| Formula | Symmetry | System | Theory | Remark | Result |
|---|---|---|---|---|---|
| clean Mo(110) surface | - | C atom (bonded to 3 H and C; one of 2 alike) of intact adsorbed SiH3(NEt2), θ = 0.89 nm⁻² | r²SCAN ΔSCF on r²SCAN+rVV10 geometries | its lab check passed, but had no case like this; at best metastable, as a reacted form is lower; the hole is probably overscreened in this small cell; a charge-transfer final state, so the main line may lie higher | BE(C 1s) relative to the Fermi edge with single-line experimental calibration 285.30 eV |
| Al at the coincidence interface of Ir(111) with N-terminated WC-type TaN(0001) | - | one solute atom per 1.02 nm², matched at 16:13 surface cells, rotated by 13.9°, TaN strained by 2.7% and 2.7% | GGA-PBEsol | the same calculation in r2SCAN missed its lab check; an idealized interface, with no sites tried inside the TaN; the fracture surfaces are metastable | Rice-Wang change in cleavage work per impurity atom (negative when embrittling), impurity left on the Ir side of the cleaved interface 0.10 eV |
| Mn diffusion along the Σ17 (410)[001] symmetric tilt grain boundary in fcc Cu | - | - | RPBE | the same calculation in r2SCAN missed its lab check | Q ∥ [1-40] (incl. any defect formation) 1.58 eV |
| interstitial Si near the interface of SiO2 on Si(001) (model 3) | - | 5.4 Å into the Si from interface 1, bonded to 4 Si at charge +2, bonded to 4 Si at charge -1, Fermi level at the VBM of Si, against Si | r²SCAN | one site in one model; its depth differs with its charge; not checked against measurements | ΔHf (q = +2) 3.29 eV; ΔHf (q = +1) 3.64 eV |
| reaction TiCp2* + H* → Ti(Cp)* + CpH* on Si/Ti-terminated C54-TiSi2(131) (axes a < b < c) | - | - | rev-vdW-DF2 | this method puts whole depositions too far uphill; an adsorbate's ring lies on the surface, and has nearly left its metal | ΔrE for separately adsorbed species 0.70 eV |
| sinoite (Si2N2O) | - | complex formed by C replacing N and an O monovacancy (C_N–V_O), energetically preferred configuration in each charge state | r²SCAN | not checked against measurements | relaxation volume in charge state 0 -3.8 Å³ |
| CH3NCH* on Al-terminated NiAl(100) | - | - | rev-vdW-DF2 | - | sum of net atomic Bader charges over the adsorbate -2.18 e; work function change upon adsorption at one adsorbate per 1.0 nm² -0.32 eV; top harmonic vibrational frequency of the adsorbed species 2982 cm-1 |
| α-Al2O3 | R-3c | complex formed by Hf replacing Al and an O monovacancy (Hf_Al–V_O), energetically preferred configuration in each charge state | r²SCAN | not checked against measurements | Ω_rel for q = +1 with EF at the valence-band maximum 6.4 Å³; ΔV_rel (q = +1, EF = EC) 14.4 Å³; slope of defect formation energy vs. (001) biaxial tensile strain, charge state +1, Fermi level at VBM -124 meV/%; minimum ∂E_form/∂ε over orientations, uniaxial tension along [100] with lateral relaxation, charge state +1, Fermi level at Ev -46 meV/%; formation energy change per unit tensile strain under [100] uniaxial stress, highest value over orientations, q = +1, EF at the valence band maximum -40 meV/% |
| the reaction Al(CH3)3* → Al(CH3)2* + CH3* on Al/Rh-terminated RhAl(110) precovered with 5.9 Cl per nm² | - | 1.01 nm² cell | RPBE//rev-vdW-DF2 | the layer rearranges into a higher form than its reference, and a lower one may exist; the reactant is unbound in this method, so this means little | intrinsic activation energy of the surface step, from the adsorbed reactant 0.06 eV |
| dissociation of adsorbed CH3CH2NH2 into adsorbed CH2CH2NH2 and H on the Co/Si-terminated CoSi2(110) surface | - | - | harmonic transition-state theory on r²SCAN+rVV10//rev-vdW-DF2 | the same calculation in rev-vdW-DF2 missed its lab check on barriers | base-10 logarithm of the forward reaction rate constant in s⁻¹ at 200 °C 4.0; base-10 logarithm of the forward reaction rate constant in s⁻¹ at 300 °C 5.4; base-10 logarithm of the forward reaction rate constant in s⁻¹ at 400 °C 6.3; base-10 logarithm of the per-site reverse rate constant in s⁻¹ at 300 °C and unit coverages 4.0; log10 of the reaction probability per incident gas molecule at 300 °C -0.5 |
| the gas-phase ligand exchange SiH(CH3)3 + SiH4 → SiH2(CH3)2 + SiH3CH3 | - | - | ωB97M-V//ωB97X-D3(BJ) | not checked against measurements | activation enthalpy at 298 K relative to the separated reactants on the singlet surface 287.6 kJ/mol |
| beta-Ga2O3 | - | Os replacing Ga (Os_Ga), gallium site having 6 oxygen neighbours, mean distance 2.00 Å, excess of spin-up over spin-down worth 2 μB at charge +1 and 1 μB at charge 0 | HISS | the host also self-traps holes; such values missed their lab check | full width at half maximum of the emission band at 0 K for hole capture at charge 0 0.56 eV |
| a-Si3N4 with 4.3 NH2/nm² and 4.3 NH/nm² | - | O atom (in a molecule with no bond to the surface; bonded to H and C; accepting an H bond from N, donating an H bond to N) of intact adsorbed EtOH, θ = 0.86 nm⁻² | r²SCAN on r²SCAN+rVV10 geometries | one small patch, and a learned potential made the glass; the surface is metastable, as it has a lower form | atoms-in-molecules (AIM) charge on O in the ground state -1.24 e; Bader charge on core-ionised O, counting the hole's positive charge -0.77 e; core-hole-induced increase in the adsorbate's Bader electron count (overestimates CT) 0.14 |
| shorted MIM capacitor with a wurtzite Al0.67Sc0.33N(0001) dielectric and Pt(111) electrodes | - | 8 cation planes thick, ordered alloy with zigzag chains of the rarer cation, fcc Pt strained to fit the film, abrupt single-domain model, with 1 N removed and 1 O added for each outermost cation at its top interface, polarized away from the top interface | r²SCAN+rVV10 | not checked against measurements; includes any change in the interface's reconstruction | ΔE relative to the stoichiometric interface, N2 and O2 references at 0 K, uncorrected -3.18 eV per N replaced |
| gaseous Co(acac)(C4H6)⁻ | - | quartet, anion of: (acetylacetonato)(butadiene)cobalt | B2GP-PLYP-D3(BJ)//ωB97X-D3(BJ) | a ground state's spin is unsure | Eel(doublet) − Eel(quartet) 0.10 eV |
| CCHCHCHCCC on the Al/Ru-terminated (110) surface of RuAl | - | - | r²SCAN+rVV10//rev-vdW-DF2 | the same calculation in rev-vdW-DF2 missed its lab check; the slab's lower magnetic state isn't used | formation energy (reference species: CH4(g), H2(g)) 9.01 eV |